Simulation summary

## Sr2LaInTe4 in P2/m, neutral La-on-Sr antisite (site 1 of 2), 32-atom cell, from the pure elements
PBEsol results
E_f: 0.04 eV